Calculated properties

We ran LAK on r2SCAN geometries on an O atom (bonded to 2 Ga and 1 Zn; 2.84 Å from the defect) at an O vacancy (charge +2; the missing O was bonded to 2 Ga and 1 Zn; nearest metals Zn at 2.2 Å, Ga at 2.4 Å, Ga at 2.9 Å, Zn at 3.3 Å and Ga at 3.3 Å) in amorphous gallium zinc oxide with an atomic Ga:Zn ratio of 5:1 (remark: such values missed their lab check; a learned potential made the glass; includes a lasting rearrangement of the glass) and found that its quadrupole coupling C_Q of ¹⁷O is 5.90 MHz. We ran r²SCAN on an O atom (bonded to 1 In and 3 Zn; 3.32 Å from the defect) at interstitial H (charge +1; as a hydroxyl; nearest metals Ga at 2.5 Å, In at 2.5 Å, Ga at 2.8 Å, Zn at 2.9 Å and In at 2.9 Å) in amorphous multicomponent oxide with In, Ga and Zn cations in a mole ratio of 2:1:3 (remark: such values missed their lab check; a learned potential made the glass) and found that its quadrupole coupling C_Q of ¹⁷O is 1.46 MHz and its field-gradient asymmetry η is 0.88. When polar orthorhombic (Pca21) HfO2 with In on 6.25% of the cation sites and compensating vacancies on 1.56% of the O sites ((001) film at 0% biaxial strain, one quasi-random Hf30In2O63 cell, uniform polarization reversal with oxygen crossing the cation planes, through Pbcm) is calculated with r2SCAN+rVV10 (remark: not checked against measurements), the switching barrier is 181.1 meV per formula unit, the energy of the reversed state relative to the start, with the dopants left in place is 11.8 meV per formula unit and the spontaneous polarization (half the charge switched along c) is 68.3 μC/cm². We ran harmonic transition-state theory on optB88-vdW//rev-vdW-DF2 on the reaction CH3OH* → CH3* + OH* on Rh(100) (remark: the same calculation in rev-vdW-DF2 missed its lab check on barriers) and found that its log10 of the forward rate constant in s⁻¹ (200 °C) is -1.5, its log10 of the forward rate constant in s⁻¹ (300 °C) is 1.0, its log10 of the forward rate constant in s⁻¹ (400 °C) is 2.7, its log10 of the backward rate constant in s⁻¹ (300 °C, per site at unit coverages) is -3.8 and its log10 of the reaction probability per collision from the gas (300 °C) is -9.0. We ran DD-r2SCAN on a vacancy–Sc defect pair (VO–ScZr) in monoclinic zirconia (most favourable atomic arrangement for each defect charge) (remark: not checked against measurements) and found that its relaxation volume (charge -1, Fermi level at the valence band top) is -0.4 Å³, its relaxation volume (charge -1, Fermi level at the conduction band bottom) is -0.8 Å³, its slope of the formation energy with tensile biaxial strain in the (001) plane (charge -1, Fermi level at the valence band top) is -42 meV/% and its slope of the formation energy with tensile strain under uniaxial stress along [100] (charge -1, Fermi level at the valence band top) is -43 meV/%. We ran DD-PBE0 on the V_O–H complex, with one H inside the vacancy, in a-InGaSnZnO (In:Ga:Sn:Zn = 2:1:1:2) (remark: a learned potential made the glass; not checked against measurements) and found that its standard deviation over sites of the lowest single-hop barrier (charge +1, H moves among the metals) is 0.60 eV. When a surface Si atom (bonded to N and 2 Si, and to F of the adsorbate; 1.7 Å below the adsorbate-free surface's top heavy atom) beside reacted SF6 (split into F4S (with no bond to the surface) and 2 × F (on Si)) on Si(100)-(2×1), with one NH2 and one H on each dimer, and every NH2 on the same side of the row (coverage 0.85 per nm²) is calculated with r2SCAN ΔSCF on r2SCAN+rVV10 geometries (remark: its lab check passed, but had no case like this; other products may be lower), the core-level Si 2p3/2 binding energy (from the vacuum level of the adsorbate-free surface, calibrated to one measured line) is 105.02 eV, the core-level Si 2p3/2 binding-energy shift (relative to the substrate's own line) is 1.77 eV, the initial-state part of the Si 2p3/2 shift (relative to the substrate's own line) is 1.03 eV and the final-state (screening) part of the Si 2p3/2 shift (relative to the substrate's own line) is 0.74 eV. We ran r2SCAN+rVV10 on the band of the antisymmetric deformation of CH3 bonded to C (mixed with the bend of CH bonded to two C and Ru; 3 modes per cell) at the reacting site before the step O-H* + O-Ru(EtCp)* → (O)2Ru* + EtCpH (earlier: Ru(EtCp)(dmpd) binds at O-H and loses dmpd as Hdmpd; dmpd = 2,4-dimethylpentadienyl) on amorphous SiO₂ surface carrying 4.1 × 10¹⁴ OH/cm² (A_cell = 1.5 nm²) (remark: such values missed their lab check in r2SCAN+rVV10; one small patch, and a learned potential made the glass) and found that its harmonic wavenumber of the band's lowest mode is 1480 cm-1 and its harmonic wavenumber of the band's highest mode is 1496 cm-1. When a Zn atom (with a share of the trapped electrons; neighbours O at 2.03, 2.06 and 2.44 Å; nearest metal Ga at 2.43 Å; 1.74 Å from the defect) at an O vacancy (charge 0; the missing O was bonded to 2 Ga and 1 Zn; nearest metals Ga at 1.7 Å, Zn at 1.7 Å, Ga at 2.4 Å, Ga at 3.2 Å and Ga at 3.5 Å) in amorphous gallium zinc oxide with an atomic Ga:Zn ratio of 2:1 is calculated with LAK ΔSCF on r2SCAN geometries (remark: not checked against measurements; a learned potential made the glass), the core-level Zn 2p binding-energy shift (relative to its element's mean in the defect-free film) is 0.39 eV. We ran GGA-PBEsol on Zn_4 on clean TaC(100) (lowest-energy structure found, unreacted with the surface) (remark: the same calculation in r2SCAN+rVV10 missed its lab check) and found that its binding energy per atom against isolated adatoms (positive if bound) is 0.56 eV, its energy to detach one atom as an isolated adatom is 0.84 eV, its energy per atom relative to the bulk metal is 0.37 eV, its binding energy per atom against free atoms (positive if bound) is 1.21 eV and its energy to split into adsorbed clusters of 2 and 2 atoms is 1.01 eV. When an O atom (bonded to 1 Ga and 2 Zn; 3.03 Å from the defect) at an O vacancy (charge 0; the missing O was bonded to 1 In and 2 Zn; nearest metals Zn at 1.6 Å, Zn at 1.7 Å, In at 1.8 Å, Zn at 2.8 Å and In at 3.0 Å) in amorphous In-Ga-Zn oxide (In:Ga:Zn = 1:1:4) is calculated with r²SCAN (remark: such values missed their lab check; a learned potential made the glass), the quadrupole coupling C_Q of ¹⁷O is 4.36 MHz and the field-gradient asymmetry η is 0.46. We ran optB88-vdW//rev-vdW-DF2 on the reaction SiHCl3* → SiCl3* + H* on Co/Si-terminated CoSi(100) precovered with 4.3 PF3 per nm² (1.17 nm² cell) (remark: the same calculation in rev-vdW-DF2 missed its lab check on clean surfaces' barriers; an adsorbed state may be short-lived) and found that its activation barrier from the adsorbed reactant is 0.31 eV. We ran PBE0-D3(BJ)//ωB97X-D3(BJ) on an intermediate of the gas-phase ligand exchange ScCp2Cl + AlCl3 → ScCpCl2 + AlCpCl2 (spin multiplicity 1, containing both the breaking and the forming bonds) (remark: not checked against measurements) and found that its enthalpy at 298 K relative to the separated reactants is -85.6 kJ/mol. When the reaction La* + 3 F* + 3 Hacnac(g) → La vacancy + La(acnac)3(g) + 3 HF(g) (acnac = 4-iminopent-2-en-2-olate) at a top La atom (originally bonded to 9 F) on LaF3(0001) (1.33 nm² cell) is calculated with rev-vdW-DF2//r2SCAN+rVV10 (remark: r2SCAN+rVV10 missed its lab check on which materials etch), the overall reaction energy per atom removed is 5.99 eV. When Ag on C's site in Mo2C (Pbcn) is calculated with RPBE on r2SCAN geometries (remark: not checked against measurements), the solution energy (against bulk Ag and diamond) is 7.31 eV. We ran HSE on a Cu–C defect pair (Cuᵢ–C_{O}) in corundum (alumina) (charge +1, spin 1, about C1 symmetry, nucleus: O with 4 Al at 1.84 to 2.03 Å, 2.58 Å from the atom with the most spin) and found that its isotropic ¹⁷O hyperfine coupling a is -16.2 MHz, its axial ¹⁷O hyperfine coupling b (A∥ = a + 2b) is -4.36 MHz, its quadrupole coupling eQVzz/h of ¹⁷O is 2.44 MHz, its field-gradient asymmetry η is 0.42, its net spin on the atom (in its Voronoi cell) is 0.051 electrons and its net s spin on the atom (in its PAW sphere) is 0.004 electrons. When a N–Nb defect pair (Nᵢ–Nb_{Hf}) in m-hafnium oxide (charge +1, spin 1/2, about C1 symmetry, nucleus: Nb with 7 O at 1.98 to 2.29 Å and 1 N at 2.09 Å, part of the defect, 2.09 Å from the atom with the most spin) is calculated with DD-PBE0 on HSE06 geometries (remark: not checked against measurements; this charge is never the stable one; the sign means little, as η is near 1), the quadrupole coupling eQVzz/h of ⁹³Nb is 67.6 MHz. We ran r2SCAN+rVV10 on the reaction Si-C + HCl → Si-Cl + H-C of one molecule with one Si-C bond in amorphous SiOCN with 11% H (modelled as Si40O40N18C10H14) (at one 1.98 Å bond picked for a low product, with the attacked Si bonded to 2 O, 1 N and 1 C, and the leaving C to 2 H and 2 Si at angles of 97°, 109° and 140° to the bond) (remark: the glass is a bond-switching model) and found that its zero-point correction to the energy of the molecule beside the bond before it reacts (relative to the free gas and the empty glass) is 0.05 eV and its zero-point correction to the reaction energy (from the free gas and the empty glass) is 0.17 eV. When Si_Al near the a-Al₂O₃/a-SiO₂ interface (at a depth of 1.0 Å in amorphous Al₂O₃ from interface 2, 4-fold coordinated by O) is calculated with HISS (remark: one site in one model; shallow levels aren't counted), the stable charge with the Fermi level at the VBM of amorphous Al2O3 is 1 e and the stable charge with the Fermi level at the CBM of amorphous Al2O3 is -1 e. We ran G0W0@ωB97X-D3(BJ)//ωB97X-D3(BJ) on gaseous InMe2(NHtBu) (name: (tert-butylamido)dimethylindium) (remark: not checked against measurements) and found that its binding energy of occupied level 14 (counted from the highest, with levels of like energy grouped) is 22.9 eV, its binding energy of occupied level 15 (counted from the highest, with levels of like energy grouped) is 23.7 eV, its binding energy of occupied level 16 (counted from the highest, with levels of like energy grouped) is 23.8 eV, its binding energy of occupied level 17 (counted from the highest, with levels of like energy grouped) is 24.1 eV and its binding energy of occupied level 18 (counted from the highest, with levels of like energy grouped) is 26.8 eV. When the La-decorated O vacancy (2 adjacent Hf replaced with 2 La) in the vicinity of the a-HfO₂-on-a-InGaZnO₄ interface (d_int = 5.7 Å (in a-HfO₂, from interface #1)) is calculated with r²SCAN (remark: one site in one model; a lower structure may be missing; not checked against measurements), the passivation reaction energy (negative if exothermic) exchanging atoms with double hcp La and hcp Hf (Fermi level at mid-gap of amorphous InGaZnO4) is 3.34 eV. When the band of the Hf-O stretch of O bonded to Hf and Si (mixed with the motion of the slab's own bonds; one mode per cell) at the reacting site after the step O-H* + Hf(NMe2)4 → O-Hf(NMe2)3* + HNMe2 on Si₀.₅Ge₀.₅(100) with every dimer's Si capped by OH and its Ge by H, the OH groups on alternate sides of the row (A_cell = 1.2 nm²) is calculated with r2SCAN+rVV10 (remark: one random arrangement of the alloy; the product may have lower forms), the mean length of the stretching bonds is 1.983 Å, the Cartesian force constant between the bond's two atoms (along the bond) is 16.8 eV/Å² and the share of the named motion in the band is 59 %. When the gas-phase Rh(C₂H₅)Cl₂ + Zn(C₂H₅)₂ ligand-exchange product complex before dissociation into Rh(C₂H₅)₂Cl and Zn(C₂H₅)Cl (singlet spin state) is calculated with ωB97X-D3(BJ), the Rh-Cl distance (bond that the reaction breaks) is 2.54 Å, the Rh-Cl Mayer bond order (bond that the reaction breaks) is 0.41, the Zn-C distance (bond that the reaction breaks) is 3.25 Å, the Zn-C Mayer bond order (bond that the reaction breaks) is 0.00, the Rh-C distance (bond that the reaction forms) is 1.98 Å and the Rh-C Mayer bond order (bond that the reaction forms) is 1.02. We ran r2SCAN on HSE06 geometries on a H–vacancy defect pair (Hᵢ–V_{O}) in zircon-type ZrSiO₄ (charge -2, spin 1/2, about C1 symmetry, nucleus: Zr with 1 H at 2.02 Å and 7 O at 2.11 to 2.33 Å, 3.15 Å from the atom with the most spin) (remark: not checked against measurements) and found that its quadrupole coupling eQVzz/h of ⁹¹Zr is 22.3 MHz.